## CaCl2(110)/KDyS2(10-14) heterojunction
r²SCAN+rVV10 with HSE06 band edges results
remark: 4f levels left out
valence offset (film less substrate): -2.05 eV
conduction offset (film less substrate): 1.84 eV

## Rh(110)/SiGe(110) stack
r²SCAN+rVV10 results
shortest distance across: 2.28 Å
interface dipole: -0.375 eV